Simulation summary

TiZnN2 in P3m1 by r2SCAN meta-GGA -> density 5.54 g cm⁻³, ΔE vs. competing phases 44 meV per atom, cohesive energy (E_coh) 4.95 eV atom⁻¹
AgCaSrF5 in Immm by r2SCAN meta-GGA -> density 4.72 g cm⁻³, ΔE vs. competing phases 22 meV per atom, cohesive energy (E_coh) 4.84 eV atom⁻¹
SnNi3 in I4/mmm by r2SCAN meta-GGA -> density 9.74 g cm⁻³, ΔE vs. competing phases 27 meV per atom, cohesive energy (E_coh) 4.41 eV atom⁻¹, electronic DOS g(E_F) 0.53 per eV per atom
RuFeNiMgO6 in R3 by r2SCAN meta-GGA -> density 5.49 g cm⁻³, cohesive energy (E_coh) 5.08 eV atom⁻¹
L10 PtCr by r2SCAN meta-GGA -> density 14.36 g cm⁻³, ΔE vs. competing phases -113 meV per atom, cohesive energy (E_coh) 5.06 eV atom⁻¹, electronic DOS g(E_F) 0.55 per eV per atom
Mg4BAsSe4 in Cm by r2SCAN+rVV10 -> density 4.07 g cm⁻³, ΔE vs. competing phases 278 meV per atom, cohesive energy (E_coh) 3.67 eV atom⁻¹
CuLiP2N4 in I-4 by r2SCAN meta-GGA -> density 4.16 g cm⁻³, ΔE vs. competing phases 11 meV per atom, cohesive energy (E_coh) 4.54 eV atom⁻¹
Ta8Hf3Ba4O23 in P-3m1 by r2SCAN meta-GGA -> density 9.57 g cm⁻³, ΔE vs. competing phases 51 meV per atom, cohesive energy (E_coh) 7.24 eV atom⁻¹
Nb6Ti2O11 in C2/m by r2SCAN+U -> density 5.85 g cm⁻³
PdNiGe in Pnma by r2SCAN meta-GGA -> density 9.82 g cm⁻³, ΔE vs. competing phases 26 meV per atom, cohesive energy (E_coh) 4.62 eV atom⁻¹, electronic DOS g(E_F) 0.20 per eV per atom; vs lab value: PdNiGe (PbFCl type, P4/nmm): density 9.74 g/cm³ (X-ray density, X-ray diffraction)
Al4PtRh2Ru in P4/mmm by r2SCAN meta-GGA -> density 9.45 g cm⁻³, cohesive energy (E_coh) 5.73 eV atom⁻¹, electronic DOS g(E_F) 0.238 per eV per atom
RhV6Hf in P4mm by r2SCAN meta-GGA -> density 8.37 g cm⁻³, ΔE vs. competing phases 57 meV per atom, cohesive energy (E_coh) 5.17 eV atom⁻¹, electronic DOS g(E_F) 1.12 per eV per atom
FeAlRh2O6 in R3 by r2SCAN+U -> density 6.40 g cm⁻³, ΔE vs. competing phases 29 meV per atom
Bi2SrSe4 in R-3m, spin polarization neglected by r2SCAN meta-GGA -> density 6.38 g cm⁻³, cohesive energy (E_coh) 3.31 eV atom⁻¹
SiAs2Te4 in R-3m by optB86b-vdW -> density 6.09 g cm⁻³, ΔE vs. competing phases 67 meV per atom, electronic DOS g(E_F) 0.04 per eV per atom
Cu3LuO4 in Pm-3n by r2SCAN+U -> density 8.25 g cm⁻³, ΔE vs. competing phases 128 meV per atom, electronic DOS g(E_F) 0.22 per eV per atom